Calculations on orthorhombic MgEuF4 in Cmc21, no. 36 with r²SCAN (remark: the magnetic order is undecided) yield a net spin moment of 1.17 Bohr magnetons per atom. Calculations on tetragonal Sn3Pd2Ni10Te2 in I4mm, no. 107 with r²SCAN yield a net spin moment of 0.00 Bohr magnetons per atom. With r²SCAN, we obtain for tetragonal AlSi5As8 in P-42m, no. 111 a net spin moment of 0.00 Bohr magnetons per atom. Calculations on tetragonal Ga3PdLa in I4mm, no. 107 with r²SCAN yield a net spin moment of 0.00 Bohr magnetons per atom. With r2SCAN+rVV10, we obtain for SrMo2N3 in P-6m2 a net spin moment of 0.00 Bohr magnetons per atom. With r²SCAN, we obtain for tetragonal Pd4Ca3Si4 in I4/mmm, no. 139 a net spin moment of 0.00 Bohr magnetons per atom. Calculations on rhombohedral AlGaPSe in R3m, no. 160 with optB86b-vdW yield a net spin moment of 0.00 Bohr magnetons per atom. With r²SCAN, we obtain for PbFCl-type calcium bromide fluoride in P4/nmm, no. 129 a net spin moment of 0.00 Bohr magnetons per atom.